First-principles data

Compound  Space group  Case  Theory  Remark  (2+/+) double donor level above the valence band [eV]  (2+/+) double donor level below the conduction band [eV]
wurtzite GaN  P6_3mc  F(i)-F(i) associate  hybrid DFT (HSE06)  the host may rearrange around F_i–F_i(+2); a lower state of F_i–F_i(+2) may be missing; the host may rearrange around F_i–F_i(+1)  1.18  2.02